Crystal; Symmetry; Case; Functional; Result
TlAu₂Sb; R-3m; -; DFT (r2SCAN); formation enthalpy -0.01 eV/atom
Hg₂Zn₄S₅Se; R3m; (0001) plane strained biaxially by +2%, remaining dimensions unchanged; Stillinger-Weber (force field); "E(ε) − E(0) 10.07 meV per atom; mean biaxial stress (tension positive) 3.579 GPa"